First-principles data

DFT-r2SCAN run on (110)-oriented Mo4W surface (I4/m, tetragonal), 9.9 Å film finished: N(E) within ~0.2 eV of E_F = 0.680 states/eV per atom
DFT-r2SCAN run on (110)-oriented S4SnTi surface (Imma, orthorhombic), 7.6 Å film finished: electron affinity χ = 5.60 eV
DFT-PBE run on C4GeSi5 (I-4, tetragonal), neutral antisite Ge on the Si sublattice (4-fold site), 40-atom cell, from the pure elements finished: E_form = 1.06 eV
DFT (LDA) run on GeSb2Te4, 2D form (remark: doubtful) finished: electron affinity χ = 4.55 eV
DFT-PBE run on (110)-oriented CNb surface (F-43m, cubic), 8.6 Å film finished: average nearest-neighbour interatomic distance = 2.043 angstrom, distance between the top and bottom atomic planes of the slab = 6.872 angstrom, minimum atomic pair distance r_min = 2.017 angstrom
DFT-PBEsol run on NaO (P-62m, hexagonal) finished: ΔH_f = -1.12 eV/atom [lab value: formation enthalpy = -1.307 eV/atom (298 K)]
PBE+D3(BJ) run on 2H-I2Pb (P-3m1, trigonal), Pb-site Ga, under -0.75% of biaxial strain in the (0001) plane, 1 in 9 finished: substitutional energy = 1.18 eV
DFT (LDA) run on Co6GeMgSi5 (P-6m2, hexagonal) (remark: doubtful: it includes the strain energy of another functional's geometry) finished: mixing enthalpy with respect to P6/mmm MgCo6Ge6 and P6/mmm MgCo6Si6 = 12.50 meV/atom
PBE+D3(BJ) run on GaInSe2 (R3m, rhombohedral) finished: calculated E_g = 0.32 eV
DFT-PBEsol run on AlAsW (I4mm, tetragonal) finished: ΔH_f = -0.15 eV/atom
DFT-PBEsol run on Ga2NAs (R3m), (11-20) surface, 5.4 Å film finished: valence band maximum below the vacuum level = 4.95 eV
DFT-PBE run on Pt3S2Se4 (P-3m1, trigonal), Pt-site Bi (next to 6 Se), 1 in 12 finished: N(E) within ~0.4 eV of E_F = 0.228 states/eV per atom